At the DD-r2SCAN level, N replacing O in A-lanthanum oxide (total magnetic moment 1 μB for q = +6 and 0 μB for q = +5, metastable configuration at q = +5) (remark: it has rearranged away from the named sites; one charge is never the lowest (negative U); an unsure charge correction; the host also self-traps holes; such values missed their lab check) shows a vertical absorption energy for exciting a valence band electron to the defect at charge +6 of 2.61 eV. At the DFT-r2SCAN level, a vacancy–Ti defect pair (V_{O}–Ti_{Hf}) in monoclinic hafnium oxide (3-fold Hf-coordinated O site, mean distance 2.08 Å, total magnetic moment 2 μB for q = 0 and 1 μB for q = -1, metastable configuration for q = -1) (remark: the spin is unsure; such energies were too low in their lab check) shows a vertical optical transition energy for electron ionization at q = -1 of 1.79 eV. According to DFT-r2SCAN, a H–Ge defect pair (H_{i}–Ge_{Si}) in beta-silicon nitride in P6_3/m (total magnetic moment 1 μB for q = -2 and 0 μB for q = -3, metastable configuration at q = -2) (remark: it has rearranged away from the named sites; one charge is never the lowest (negative U); the pair isn't bound at some charges; such energies were too low in their lab check) has a vertical optical transition energy for electron ionization at q = -3 of 2.40 eV and a vertical emission energy for radiative hole capture at charge state -3 of 2.59 eV. According to DFT-HSE06, Pt replacing Mg in periclase (magnesium oxide) (total spin moment of 1 μB in the -1 charge state and 0 μB in the -2 charge state) (remark: such energies were too low in their lab check) has a vertical optical transition energy for electron ionization at q = -2 of 3.42 eV and a vertical emission energy for radiative hole capture at charge state -2 of 3.12 eV. At the HISS level, As replacing Ga in cubic gallium phosphide (total spin moment of 0 μB in the 0 charge state and 1 μB in the -1 charge state) (remark: such values missed their lab check) shows a vertical optical transition energy for electron ionization at q = -1 of 0.90 eV and a vertical emission energy for radiative hole capture at charge state -1 of 1.65 eV. At the DFT-r2SCAN level, N on O's site in monoclinic ZrO2 in P21/c (on the O site with 3 Zr neighbours at a mean 2.09 Å, net spin 1 μB at charge +2 and 0 μB at charge +1, in a metastable form at charge +2) (remark: one charge is never the lowest (negative U); the host also self-traps holes; such energies were too low in their lab check) shows a vertical absorption energy for exciting a valence band electron to the defect at charge +2 of 2.17 eV. At the DFT-HSE06 level, a native Al interstitial in alpha-alumina in R-3c (total magnetic moment 1 μB for q = 0 and 0 μB for q = -1, metastable configuration at q = -1) (remark: a lower electronic state was found; such energies were too low in their lab check) shows a vertical optical transition energy for electron ionization at q = -1 of 2.16 eV and a vertical emission energy for radiative hole capture at charge state -1 of 5.96 eV. According to DFT-HSE06, Pd replacing In in bixbyite indium oxide (6-fold O-coordinated In site, mean distance 2.18 Å, total magnetic moment 0 μB for q = +1 and 1 μB for q = 0) (remark: such energies were too low in their lab check) has a vertical optical transition energy for electron ionization at q = 0 of 1.54 eV. At the DFT-HSE06 level, a Zn–N defect pair (Zn_{Ga}–N_{O}) in IGZO (InGaZnO4) in P2/m (cation-ordered cell, O site with 2 Ga + 2 Zn neighbours and average bond length 2.03 Å, M = 1 μB at charge -1, M = 0 μB at charge -2) (remark: the pair isn't bound at some charges; such energies were too low in their lab check) shows a vertical optical transition energy for electron ionization at q = -2 of 1.45 eV and a vertical emission energy for radiative hole capture at charge state -2 of 1.57 eV. According to DFT-r2SCAN, a H–vacancy defect pair (H_{i}–V_{O}) in α-quartz silica in P3_221 (total magnetic moment 1 μB for q = 0 and 0 μB for q = -1, metastable configuration at q = 0) (remark: one charge is never the lowest (negative U); such energies were too low in their lab check) has a vertical optical transition energy for electron ionization at q = -1 of 4.35 eV and a vertical emission energy for radiative hole capture at charge state -1 of 2.26 eV. At the DFT-HSE06 level, N at an interstitial site in 3C-silicon carbide (total spin moment of 1 μB in the 0 charge state and 0 μB in the -1 charge state) (remark: a lower electronic state was found; such energies were too low in their lab check) shows a vertical optical transition energy for electron ionization at q = -1 of 0.85 eV and a vertical emission energy for radiative hole capture at charge state -1 of 1.38 eV. According to HISS, a vacancy–Ca defect pair (V_{O}–Ca_{Ga}) in beta-gallium oxide (mean bond lengths 1.84 Å to the 4 O neighbours of the Ga site and 1.91 Å to the 3 Ga neighbours of the O site, net magnetization 2 μB at charge +3 and 1 μB at charge +2) (remark: the host also self-traps holes; such values missed their lab check) has a vertical absorption energy for exciting a valence band electron to the defect at charge +3 of 2.50 eV. At the DFT-HSE06 level, Au replacing Ti in tetragonal strontium titanate (total spin moment of 0 μB in the -1 charge state and 1 μB in the -2 charge state) (remark: one charge is never the lowest (negative U); depends on the cell's size; may include a distortion of the host itself; such energies were too low in their lab check) shows a vertical optical transition energy for electron ionization at q = -2 of 2.09 eV and a vertical emission energy for radiative hole capture at charge state -2 of 1.27 eV. According to DD-r2SCAN, the O vacancy in ceria (CeO2) in Fm-3m (total spin moment of 0 μB in the +2 charge state and 1 μB in the +1 charge state) (remark: such values missed their lab check) has a vertical optical transition energy for electron ionization at q = +1 of 1.29 eV and a vertical emission energy for radiative hole capture at charge state +1 of 2.31 eV. At the DFT-r2SCAN level, Ti replacing B in c-boron nitride (total spin moment of 1 μB in the 0 charge state and 2 μB in the -1 charge state) (remark: such energies were too low in their lab check) shows a vertical optical transition energy for electron ionization at q = -1 of 0.60 eV and a vertical emission energy for radiative hole capture at charge state -1 of 4.40 eV. According to DD-r2SCAN, Tc replacing Ti in rutile (titanium dioxide) (total spin moment of 3 μB in the 0 charge state and 2 μB in the -1 charge state) (remark: depends on the cell's size; such values missed their lab check) has a vertical optical transition energy for electron ionization at q = -1 of 1.29 eV.